Calculated properties

r²SCAN+rVV10 predicts that L12 FePd3 has a total magnetic moment per atom of 1.11 μB per atom. In experiments on it, the saturation moment per atom is 1 μB (Cu3Au type, approximate value).